Computed values

GLLB-SC gives a sheet of Sn3S4Se2 in C2/m (2 layers) a calculated min. direct gap of 1.776 eV.

r2SCAN gives monoclinic Ag4Cd2Sn2Te7Se in Cm (dopants far apart) an energy change ΔE on forming the pair from isolated defects of -0.019 eV.

B3PW91 gives Ba2As3P3 in Cm a calculated electronic band gap of 1.55 eV.

PBEsol predicts that iron replacing cobalt (FeCo) (site 1 of 3) in monoclinic UCo3 in C2/m (1 out of 27) has a near-Fermi-level density of states (DOS, window half-width ≈ 0.4 eV) of 1.611 states/eV per atom.

PET-OMat-S (machine-learned potential) gives the (11-20) surface of Nd2O2S in P-3m1 (3.9 Å film) a surface energy σ of 0.89 J m⁻².

r2SCAN predicts that cubic MgGa2 in Fd-3m has a near-Fermi-level density of states (DOS, window half-width ≈ 0.4 eV) of 0.413 states/eV per atom.

LDA predicts that chlorine replacing oxygen (ClO) (next to 1 Al and 3 Ga) in trigonal ScGaAl2O6 in P-3m1 (x_Cl = 16.7%) (remark: doubtful: the moment doesn't fit the electron count, so bands are partly filled on this k-mesh) has a cell spin magnetic moment of 0.506 μB and a largest local spin magnetic moment μ_spin of 0.140 μB.

HSEsol gives the (001) facet of tetragonal Ca4Sn2N in I4_1/amd (thickness t = 7.2 Å) (remark: doubtful) a near-Fermi-level density of states (DOS, window half-width ≈ 0.2 eV) of 0.550 states/eV per atom.

sX-LDA gives B2 PdAl in Pm-3m a near-Fermi-level density of states (DOS, window half-width ≈ 0.4 eV) of 0.248 states/eV per atom.

HSE06 predicts that the (001) surface of Pt2Ni5Ga2 in C2/m (11.0 Å film) has a calculated electronic band gap of 0.00 eV.

HSEsol gives the (010) surface of Ti2Nb2CN3 in C2/m (4.6 Å film) a workfunction of 3.56 eV.

PBEsol gives a substitutional platinum dopant (PtCr) in bcc chromium (1 out of 32) (remark: doubtful) a unit cell dimension a of 2.832 Å, an average of the 8 shortest interatomic distances from the doping site of 2.542 Å and a ΔV/V (per-atom volumes) of 1.865 %.